DFT results

We ran HSE06 + spin-orbit coupling on Al0.1875Ga0.8125N/In0.125Al0.8125Ga0.0625N on Al0.1875Ga0.8125N(0001) (remark: this method failed a lab check: barrier for holes) and found that its hole barrier from the first layer into the second is 0.315 eV.